At the DFT (r2SCAN) level, Ca2Au3Bi in P6/mmm, No. 191 shows an enthalpy of formation of -0.7 eV per atom.